DFT results

Hf2Nb(SH)S5 (Cm) by HSE => computed band gap 0.6 eV